Simulation summary

* monoclinic HfO2 (space group #14), Cr-for-Hf substitution, charge +2, spin 1, about C1 symmetry, nucleus: Hf with 7 O at 2.01 to 2.29 Å, 3.93 Å from the atom with the most spin: HSE06 (remark: hardly checked against measurements for such a metal; a lower, rearranged state exists; the isotropic part lacks core polarization) isotropic hyperfine coupling constant of ¹⁷⁷Hf -9.02 MHz, ¹⁷⁷Hf anisotropic hyperfine parameter b (A∥ = a + 2b) 0.29 MHz